At the DFT (r2SCAN) level, the (110) face of thortveitite (scandium pyrosilicate) shows a surface energy per unit area of 1.04 J m⁻².
According to DFT (r2SCAN), BaAcMgNbO6 (space group F-43m) has an incompressibility of 151 GPa.